Simulation summary

Compound  Case  Functional  Remark  Result
aluminum diffusing along a symmetric Σ3 (111)[1-10] tilt boundary in FCC copper  -  GGA-PBEsol  the same calculation in r2SCAN missed its lab check  activation energy for migration of the Al–vacancy pair on Cu sites along [1-10] 0.79 eV; activation energy for migration of the Al–vacancy pair on Cu sites along [11-2] 0.79 eV
Al diffusion along the coincidence interface of Cu(111) with β-Si3N4(0001)  matched at 9:1 surface cells, rotated by 0°, Si3N4 strained by -0.3% and -0.3%  GGA-PBEsol  the same calculation in r2SCAN missed its lab check; an idealized interface  activation energy for migration of the Al–vacancy pair on Cu sites along [-101] 1.09 eV; activation energy for migration of the Al–vacancy pair on Cu sites along [1-21] 1.09 eV; Al interstitial/interstitialcy migration energy, [-101] direction 2.18 eV; Al interstitial/interstitialcy migration energy, [1-21] direction 2.18 eV
Al diffusion along the coincidence interface of Cu(111) with C-terminated 3C-SiC(-1-1-1)  13:9 surface unit cells, twist angle 13.9°, in-plane strain in SiC of -1.4% and -1.4%  RPBE  the same calculation in r2SCAN missed its lab check; an idealized interface  activation energy for migration of the Al–vacancy pair on Cu sites along [-101] 0.57 eV; activation energy for migration of the Al–vacancy pair on Cu sites along [1-21] 0.57 eV